Cd3S2Se (space group P2/m); DFT-PBEsol; density 6.495 g/cm³; mean distance to the nearest neighbour 2.709 Å; lattice constant a 6.706 Å; lattice constant b 3.862 Å; lattice constant c 9.483 Å; β of the conventional cell 90.01 °
TiNb4CN4 (space group C2/m), +1% uniaxial strain along [100]; DFT-PBEsol; volume 10 Å³ per atom
Fe2OSe (space group R-3m), on the lattice of Cd2OSe; DFT (r2SCAN); density of states within about 0.2 eV of the Fermi level 0.636 states/eV per atom; mean Fermi velocity 1.799 10⁵ m/s; spin polarisation near the Fermi level -50.50 %; largest spin moment on one atom 3.555 μB
Pt2GeSi (space group Pmc2_1); DFT-PBE; formation energy -0.5 eV per atom
GaSiGe2 (space group P1), P1 order with 62% unlike pairs; DFT-PBE (remark: doubtful: it includes the strain energy of another functional's geometry); formation energy 0.2 eV per atom
PdPtTe2 (space group P-3m1); RPBE; computed band gap 0.0 eV
MoSe2, free-standing 2D crystal; DFT-PBEsol; ionization potential 5.4 eV
Pd2AgSn2 (space group P3m1); DFT-PBEsol; volume 19 Å³ per atom
wurtzite AlP; DFT-PBE; elastic constant C33 171.0 GPa; elastic constant C44 38.58 GPa
ilmenite TiFeO3; vdW-DF-C09; density of states within about 0.2 eV of the Fermi level 0.451 states/eV per atom; spin polarisation near the Fermi level -100 %; largest spin moment on one atom 3.591 μB [experiment: ordered moment = 4 μB (ilmenite, for Fe)]
CdMgSSe (space group P3m1), +1.5% biaxial strain in the (0001) plane, other dimensions held; DFT-PBE; static dielectric constant 9
SnPtS2Se2, free-standing 2D crystal; DFT-PBE (remark: doubtful: the result may have an error that comes from the set-up or the analysis); mean electron effective mass 0.53 electron masses
In4Te2SeS (space group P3m1), -0.75% biaxial strain in the (0001) plane; DFT (r2SCAN); mean electron effective mass 0.11 electron masses
Ag4AsF (space group R-3m); PET-MAD-S 1.6 (machine-learned potential); formation energy -0.3 eV per atom
NaBiSe2 (space group R3m); rSCAN; computed smallest direct gap 1.788 eV
InAlO3 (space group R3c), +0.5% biaxial strain in the (0001) plane; DFT-PBE; strain normal to the (0001) plane -0.336 %